First-principles data

With HSE06 hybrid DFT, we obtain for ordered PtSn0.5Ge0.5Se (P2_1, No. 4) (-3% biaxial strain in the (001) plane) a calculated band gap of 0.82 eV.

Calculations on ZrTi5Ga2O2 (Amm2) (on the lattice of Hf5ZrGa2O2) with DFT (PBEsol) yield a density of states within about 0.2 eV of the Fermi level of 0.652 states/eV per atom.

Calculations on Al2GaN2As (I4mm, No. 107) with DFT-LDA yield a density of states within about 0.2 eV of the Fermi level of 0.190 states/eV per atom.

With HSE06@PBE, we obtain for diamond cubic Si (Fd-3m) a calculated band gap of 1.13 eV. In the lab, it shows a band gap of 1.12 eV (diamond structure).